Calculations on Rh2DySi2 [I4/mmm] with DFT-r2SCAN yield a mean Bader charge (Dy) of 1.68 e, a mean Bader charge (Rh) of -1.07 e and a mean Bader charge (Si) of 0.23 e.
Calculations on In2Rh6C [P4/mmm] with DFT-r2SCAN yield a mean Bader charge (Rh) of -0.16 e, a mean Bader charge (In) of 0.83 e and a mean Bader charge (C) of -0.70 e.
With r2SCAN+rVV10, we obtain for Bi3IrBa [Pmn2_1] a mean Bader charge (Ba) of 1.25 e, a mean Bader charge (Ir) of -0.99 e and a mean Bader charge (Bi) of -0.09 e.
With DFT-r2SCAN, we obtain for In2Ni4ZrHf [P-6m2] a mean Bader charge (Hf) of 1.63 e, a mean Bader charge (Zr) of 1.60 e, a mean Bader charge (Ni) of -0.84 e and a mean Bader charge (In) of 0.08 e.
Calculations on Ti4Zn2O [Fd-3m] with DFT-r2SCAN yield a mean Bader charge (Ti) of 1.06 e, a mean Bader charge (Zn) of -1.39 e and a mean Bader charge (O) of -1.47 e.
Calculations on Ni4La3Si2 [C2/m] with DFT-r2SCAN yield a mean Bader charge (La) of 1.36 e, a mean Bader charge (Ni) of -0.80 e and a mean Bader charge (Si) of -0.45 e.
Calculations on MnCuS2 [Pmma] with DFT-r2SCAN yield a mean Bader charge (Cu) of 0.55 e, a mean Bader charge (Mn) of 1.31 e and a mean Bader charge (S) of -0.93 e.
Calculations on ZnCo2Ti3 [P4/mmm] with DFT-r2SCAN yield a mean Bader charge (Ti) of 1.24 e, a mean Bader charge (Co) of -1.35 e and a mean Bader charge (Zn) of -1.03 e.
Calculations on In4Ag3MgLa2 [P-4m2] with DFT-r2SCAN yield a mean Bader charge (La) of 1.52 e, a mean Bader charge (Mg) of 1.42 e, a mean Bader charge (Ag) of -0.84 e and a mean Bader charge (In) of -0.49 e.
Calculations on AlRu3Y2 [R-3m] with DFT-r2SCAN yield a mean Bader charge (Y) of 1.56 e, a mean Bader charge (Ru) of -1.44 e and a mean Bader charge (Al) of 1.22 e.
With DFT-r2SCAN, we obtain for RbSrIrH6 [F-43m] a mean Bader charge (Rb) of 0.77 e, a mean Bader charge (Sr) of 1.60 e, a mean Bader charge (Ir) of 0.04 e and a mean Bader charge (H) of -0.40 e.
With DFT-r2SCAN, we obtain for Ti8MoAl2 [C2/m] a mean Bader charge (Ti) of 0.56 e, a mean Bader charge (Mo) of -2.12 e and a mean Bader charge (Al) of -1.18 e.